[r2SCAN+rVV10 shifted to the HSE06 gap] Cs3GaSe3 (space group P21/c): threshold energy for direct absorption of 1 per micrometer = 3.48 eV, calculated optical absorption onset relative to Eg = 0.22 eV, threshold energy for direct absorption of 10 per micrometer = 3.87 eV, absorption coefficient at 589 nm from direct transitions = 0.00 per μm, ideal solar conversion efficiency of a 0.5 micron thick PV cell without phonon-assisted absorption = 1.3 %
[r2SCAN+rVV10 shifted to the HSE06 gap] triclinic C₁₂H₁₇NO₄ (space group P-1, #2): threshold energy for direct absorption of 1 per micrometer = 3.32 eV, calculated optical absorption onset relative to Eg = 0.01 eV, threshold energy for direct absorption of 10 per micrometer = 3.35 eV, absorption coefficient at 589 nm from direct transitions = 0.00 per μm, ideal solar conversion efficiency of a 0.5 micron thick PV cell without phonon-assisted absorption = 2.1 %
[r2SCAN shifted to the HSE06 gap] double perovskite strontium yttrium niobate: threshold energy for direct absorption of 1 per micrometer = 5.09 eV, calculated optical absorption onset relative to Eg = 0.20 eV, threshold energy for direct absorption of 10 per micrometer = 5.26 eV, absorption coefficient at 589 nm from direct transitions = 0.00 per μm, ideal solar conversion efficiency of a 0.5 micron thick PV cell without phonon-assisted absorption = 0.0 %
[r2SCAN shifted to the HSE06 gap] monoclinic CsBiPdF₆ (space group Cm, #8): threshold energy for direct absorption of 1 per micrometer = 3.97 eV, calculated optical absorption onset relative to Eg = 0.55 eV, threshold energy for direct absorption of 10 per micrometer = 6.50 eV, absorption coefficient at 589 nm from direct transitions = 0.00 per μm, ideal solar conversion efficiency of a 0.5 micron thick PV cell without phonon-assisted absorption = 0.2 %
[r2SCAN+rVV10 shifted to the HSE06 gap] WO2F2 (space group Cc): threshold energy for direct absorption of 1 per micrometer = 5.23 eV, calculated optical absorption onset relative to Eg = 1.37 eV, threshold energy for direct absorption of 10 per micrometer = 5.28 eV, absorption coefficient at 589 nm from direct transitions = 0.00 per μm, ideal solar conversion efficiency of a 0.5 micron thick PV cell without phonon-assisted absorption = 0.0 %
[r2SCAN+U+rVV10 shifted to the HSE06 gap] tetragonal Cu₂MnI₄ (space group P-42m, #111): threshold energy for direct absorption of 1 per micrometer = 3.28 eV, calculated optical absorption onset relative to Eg = 0.03 eV, threshold energy for direct absorption of 10 per micrometer = 3.74 eV, absorption coefficient at 589 nm from direct transitions = 0.00 per μm, ideal solar conversion efficiency of a 0.5 micron thick PV cell without phonon-assisted absorption = 2.3 %
[r2SCAN shifted to the HSE06 gap] monoclinic ZnGe₂F₆ (space group C2/c, #15): threshold energy for direct absorption of 1 per micrometer = 5.58 eV, calculated optical absorption onset relative to Eg = 0.15 eV, threshold energy for direct absorption of 10 per micrometer = 5.70 eV, absorption coefficient at 589 nm from direct transitions = 0.00 per μm, ideal solar conversion efficiency of a 0.5 micron thick PV cell without phonon-assisted absorption = 0.0 %
[r2SCAN shifted to the HSE06 gap] monoclinic SrAlTaO₅ (space group C2/c, #15): threshold energy for direct absorption of 1 per micrometer = 5.78 eV, calculated optical absorption onset relative to Eg = 0.26 eV, threshold energy for direct absorption of 10 per micrometer = 6.06 eV, absorption coefficient at 589 nm from direct transitions = 0.00 per μm, ideal solar conversion efficiency of a 0.5 micron thick PV cell without phonon-assisted absorption = 0.0 %
[r2SCAN shifted to the HSE06 gap] rhombohedral Na₄Pa₃UN₈ (space group R-3m, #166): threshold energy for direct absorption of 1 per micrometer = 3.15 eV, calculated optical absorption onset relative to Eg = 0.02 eV, threshold energy for direct absorption of 10 per micrometer = 4.78 eV, absorption coefficient at 589 nm from direct transitions = 0.00 per μm, ideal solar conversion efficiency of a 0.5 micron thick PV cell without phonon-assisted absorption = 2.8 %
[r2SCAN+rVV10 shifted to the HSE06 gap] trigonal Ba₂OClF (space group P3m1, #156): threshold energy for direct absorption of 1 per micrometer = 5.13 eV, calculated optical absorption onset relative to Eg = 0.42 eV, threshold energy for direct absorption of 10 per micrometer = 5.42 eV, absorption coefficient at 589 nm from direct transitions = 0.00 per μm, ideal solar conversion efficiency of a 0.5 micron thick PV cell without phonon-assisted absorption = 0.0 %
[r2SCAN shifted to the HSE06 gap] hexagonal Cs₂Mo₃O₉(TeO₃) (space group P6₃, #173): threshold energy for direct absorption of 1 per micrometer = 3.92 eV, calculated optical absorption onset relative to Eg = 0.04 eV, threshold energy for direct absorption of 10 per micrometer = 4.55 eV, absorption coefficient at 589 nm from direct transitions = 0.00 per μm, ideal solar conversion efficiency of a 0.5 micron thick PV cell without phonon-assisted absorption = 0.1 %
[r2SCAN+rVV10 shifted to the HSE06 gap] monoclinic C₁₄H₁₉ClO (space group P2₁/m, #11): threshold energy for direct absorption of 1 per micrometer = 4.41 eV, calculated optical absorption onset relative to Eg = 0.26 eV, threshold energy for direct absorption of 10 per micrometer = 4.46 eV, absorption coefficient at 589 nm from direct transitions = 0.00 per μm, ideal solar conversion efficiency of a 0.5 micron thick PV cell without phonon-assisted absorption = 0.0 %
[r2SCAN shifted to the HSE06 gap] orthorhombic Y₂CuO₄ (space group Cmce, #64): threshold energy for direct absorption of 1 per micrometer = 3.43 eV, calculated optical absorption onset relative to Eg = 0.60 eV, threshold energy for direct absorption of 10 per micrometer = 3.45 eV, absorption coefficient at 589 nm from direct transitions = 0.00 per μm, ideal solar conversion efficiency of a 0.5 micron thick PV cell without phonon-assisted absorption = 1.3 %
[r2SCAN+U+rVV10 shifted to the HSE06 gap] monoclinic NaTl₂VCl₆ (space group C2/m, #12): threshold energy for direct absorption of 1 per micrometer = 3.85 eV, calculated optical absorption onset relative to Eg = 0.97 eV, threshold energy for direct absorption of 10 per micrometer = 4.18 eV, absorption coefficient at 589 nm from direct transitions = 0.00 per μm, ideal solar conversion efficiency of a 0.5 micron thick PV cell without phonon-assisted absorption = 0.5 %
[r2SCAN+rVV10 shifted to the HSE06 gap] monoclinic vanadium trifluoride oxide (space group Pc, #7): threshold energy for direct absorption of 1 per micrometer = 4.86 eV, calculated optical absorption onset relative to Eg = 0.07 eV, threshold energy for direct absorption of 10 per micrometer = 4.96 eV, absorption coefficient at 589 nm from direct transitions = 0.00 per μm, ideal solar conversion efficiency of a 0.5 micron thick PV cell without phonon-assisted absorption = 0.0 %
[r2SCAN shifted to the HSE06 gap] orthorhombic mercury hydroxyfluoride (space group P2₁2₁2₁, #19): threshold energy for direct absorption of 1 per micrometer = 3.48 eV, calculated optical absorption onset relative to Eg = 0.65 eV, threshold energy for direct absorption of 10 per micrometer = 4.96 eV, absorption coefficient at 589 nm from direct transitions = 0.00 per μm, ideal solar conversion efficiency of a 0.5 micron thick PV cell without phonon-assisted absorption = 1.6 %
[r2SCAN+rVV10 shifted to the HSE06 gap] trigonal ordered Cs₁.₅Rb₀.₅CdCl₄ (space group P-3m1, #164): threshold energy for direct absorption of 1 per micrometer = 5.55 eV, calculated optical absorption onset relative to Eg = 0.02 eV, threshold energy for direct absorption of 10 per micrometer = 6.17 eV, absorption coefficient at 589 nm from direct transitions = 0.00 per μm, ideal solar conversion efficiency of a 0.5 micron thick PV cell without phonon-assisted absorption = 0.0 %
[r2SCAN+U shifted to the HSE06 gap] tetragonal FeScTeO₆ (space group P4₂nm, #102): threshold energy for direct absorption of 1 per micrometer = 3.78 eV, calculated optical absorption onset relative to Eg = 0.51 eV, threshold energy for direct absorption of 10 per micrometer = 4.16 eV, absorption coefficient at 589 nm from direct transitions = 0.00 per μm, ideal solar conversion efficiency of a 0.5 micron thick PV cell without phonon-assisted absorption = 0.4 %
[r2SCAN+rVV10 shifted to the HSE06 gap] triclinic C₂₀H₁₃ClO₃ (space group P-1, #2): threshold energy for direct absorption of 1 per micrometer = 4.06 eV, calculated optical absorption onset relative to Eg = 0.03 eV, threshold energy for direct absorption of 10 per micrometer = 4.16 eV, absorption coefficient at 589 nm from direct transitions = 0.00 per μm, ideal solar conversion efficiency of a 0.5 micron thick PV cell without phonon-assisted absorption = 0.0 %
[r2SCAN shifted to the HSE06 gap] tetragonal Bi₂ScO₄Cl (space group P4/mmm, #123): threshold energy for direct absorption of 1 per micrometer = 3.02 eV, calculated optical absorption onset relative to Eg = 0.36 eV, threshold energy for direct absorption of 10 per micrometer = 4.63 eV, absorption coefficient at 589 nm from direct transitions = 0.00 per μm, ideal solar conversion efficiency of a 0.5 micron thick PV cell without phonon-assisted absorption = 3.7 %
[r2SCAN+rVV10 shifted to the HSE06 gap] rhombohedral ordered Cs₀.₅K₀.₅I (space group R-3m, #166): threshold energy for direct absorption of 1 per micrometer = 4.96 eV, calculated optical absorption onset relative to Eg = 0.03 eV, threshold energy for direct absorption of 10 per micrometer = 5.56 eV, absorption coefficient at 589 nm from direct transitions = 0.00 per μm, ideal solar conversion efficiency of a 0.5 micron thick PV cell without phonon-assisted absorption = 0.0 %
[r2SCAN shifted to the HSE06 gap] trigonal KTlTcF₆ (space group P-31c, #163): threshold energy for direct absorption of 1 per micrometer = 4.37 eV, calculated optical absorption onset relative to Eg = 0.07 eV, threshold energy for direct absorption of 10 per micrometer = 6.04 eV, absorption coefficient at 589 nm from direct transitions = 0.00 per μm, ideal solar conversion efficiency of a 0.5 micron thick PV cell without phonon-assisted absorption = 0.0 %
[r2SCAN shifted to the HSE06 gap] Li2SrTa2O7 (space group Cmcm): threshold energy for direct absorption of 1 per micrometer = 4.79 eV, calculated optical absorption onset relative to Eg = 0.93 eV, threshold energy for direct absorption of 10 per micrometer = 5.06 eV, absorption coefficient at 589 nm from direct transitions = 0.00 per μm, ideal solar conversion efficiency of a 0.5 micron thick PV cell without phonon-assisted absorption = 0.0 %
[r2SCAN+rVV10 shifted to the HSE06 gap] monoclinic Na₃AcBi₂Se₆ (space group C2/m, #12): threshold energy for direct absorption of 1 per micrometer = 2.87 eV, calculated optical absorption onset relative to Eg = 0.22 eV, threshold energy for direct absorption of 10 per micrometer = 3.06 eV, absorption coefficient at 589 nm from direct transitions = 0.00 per μm, ideal solar conversion efficiency of a 0.5 micron thick PV cell without phonon-assisted absorption = 5.8 %